r2SCAN run on Ga2SiO5 (Pnnm), (110) surface finished: surface formation energy = 0.7 J/m2
r2SCAN run on B5O3N3 (P-62m, hexagonal), (0001) face finished: surface formation energy = 0.1 J/m2
PBEsol run on Ca2Cu2Zn (Immm), (110) surface finished: surface formation energy = 0.8 J/m2
r2SCAN run on Ni3Ga2Ge (P-6m2), (10-10) surface, no spin finished: surface formation energy = 1.6 J/m2
r2SCAN run on Hf3Pt3GaSn2 (Imm2, orthorhombic), (0 1 0) face finished: surface formation energy = 1.7 J/m2
r2SCAN run on ZrNi4Cd (F-43m), (111) surface, no spin finished: surface formation energy = 2.0 J/m2
r2SCAN+rVV10 run on Zn19SnTe20 (I-4, tetragonal), (1 0 0) face finished: surface formation energy = 0.6 J/m2
PBEsol run on Hg3Ti6N4 (P6_3/mmc, hexagonal), (0001) face finished: surface formation energy = 0.7 J/m2
r2SCAN run on MoP2S (P-1), (103) surface finished: surface formation energy = 0.6 J/m2
r2SCAN run on HfH2S (Pmmn, orthorhombic), (0 2 1) face finished: surface formation energy = 0.8 J/m2
r2SCAN run on ZnAl2GeN4 (Pmn2_1, orthorhombic), (2 1 0) face finished: surface formation energy = 2.1 J/m2
r2SCAN run on HfSn4O10 (Cmmm, orthorhombic), (1 5 0) face finished: surface formation energy = 1.5 J/m2